CsCuH2 (cesium copper hydride) (space group #15) by HSE → calculated direct band gap 2.32 eV
AcGaSiH (space group #156) by r²SCAN → formation energy per atom -0.54 eV/atom